Calculations on Al(CH$_{3}$CH(CH$_{2}$)CH$_{3}$)Cl$_{2}$/NiAl(110) (Al/Ni-terminated) with rev-vdW-DF2 (remark: this method missed its lab check on binding energies) yield an adsorption free energy in the harmonic approximation at 200 °C and 10 Pa of -0.39 eV, an adsorption free energy in the harmonic approximation at 300 °C and 10 Pa of -0.11 eV and an adsorption free energy in the harmonic approximation at 400 °C and 10 Pa of 0.17 eV.